crystal; case; functional; remark; result
amorphous form of In₂O₃; "O atom (neighbours In at 2.06 Å (which has 5 O), In at 2.07 Å (5 O), In at 2.07 Å (6 O); 2.51 Å from the defect) at an O vacancy (charge 0; the missing O was bonded to 4 In; nearest metals In at 1.9 Å, In at 2.0 Å, In at 2.4 Å, In at 2.5 Å and In at 3.6 Å)"; LAK with a full core hole on r²SCAN geometries; "such values missed their lab check; a learned potential made the glass; it may ionize in a larger cell"; "O K-edge absorption onset shift relative to the same atom without the defect -0.10 eV; O K-edge absorption centroid shift relative to the same atom without the defect -0.06 eV"
In in place of Si near the interface of amorphous SiO₂ atop amorphous InGaZnO₄ in model 2; 3.0 Å into the amorphous SiO2 from interface 1, at a site bonded to 4 O; HISS; "one site in one model; involves a charge at which the stack's own anions bond to each other; the same calculation in HSE06 missed its lab check"; effective U for charge state 0 -0.16 eV